DFT results

| Crystal | Case | Functional | Remark | Trap energy ET − EV for the -1/-2 transition, with EV of 4H-SiC [eV] |
|---|---|---|---|---|
| O vacancy near where SiO2 meets the (11-20) face of 4H-SiC | within a-SiO2, 1.7 Å beyond interface 2, first shell of 2 Si | TASK | one site in one model; one charge is only metastable; the carrier is trapped on other atoms nearby; the defect moves or rebonds away from this site; the same calculation in HSE06 missed its lab check | 3.56 |